At the r²SCAN+rVV10 level, a surface O atom (bonded to H and Ga, and to Zn of the adsorbate; donating an H bond to O; 0.2 Å above the adsorbate-free surface's top heavy atom) beside intact adsorbed ZnMe2 on amorphous InGaZnO4 bearing 6.9 OH groups per square nanometer (coverage = 0.86/nm2) (remark: one small patch, and a learned potential made the glass; the surface is metastable, as it has a lower form) shows a bond length O-H of 0.98 Å, a bond length O-Ga of 1.81 Å, a bond length O-Zn (to the adsorbate) of 2.12 Å and a hydrogen-bond length from H to its acceptor (donated to O) of 1.89 Å.
At the r2SCAN meta-GGA level, an O atom (bonded to 2 Ga and 1 Zn; 3.55 Å from the defect) at interstitial H (charge -1; as H on metal; nearest metals Ga at 1.5 Å, Ga at 1.8 Å, Ga at 3.0 Å, Ga at 3.1 Å and Ga at 3.2 Å) in Ga-Zn-O in the amorphous phase (Ga:Zn at. ratio 5:1) (remark: not checked against measurements; a learned potential made the glass; usually not the lowest form at this charge; without the cell's charged background, about 0.2 eV higher per unit of positive charge; with the core hole its sign may differ) shows an initial-state O 1s binding-energy shift (relative to its element's mean in the defect-free film) of -0.51 eV and an initial-state O 1s binding-energy shift (relative to the same atom without the defect) of -0.30 eV.
According to r²SCAN on HSE06 geometries, the V_Si–Te_Si pair in diamond cubic silicon (charge -1, spin 1/2, about Cs symmetry, nucleus: Si with 4 Si at 2.36 to 2.39 Å, 4.05 Å from the atom with the most spin, mean of 2 alike) (remark: the isotropic part lacks core polarization) has an isotropic ²⁹Si hyperfine coupling a of -26.5 MHz and an axial ²⁹Si hyperfine coupling b (A∥ = a + 2b) of -3.93 MHz.
According to RPBE ΔSCF on r²SCAN+rVV10 geometries, an O atom (in Cl3MoO; bonded to Mo, and to Si of the surface) of reacted MoOCl4 (split into Cl3MoO (on Ni and Si) and Cl (on Si)) on bare Pnma-NiSi(010) (shortest cell edge along b) (coverage = 0.89/nm2) (remark: not checked against measurements; the thin slab distorts; the surface is metastable, as it has a lower form; other products may be lower) has a core-level O 1s binding-energy shift (relative to O bonded to Mo in gaseous MoOCl4, after adding the adsorbate-free surface's work function) of -3.99 eV.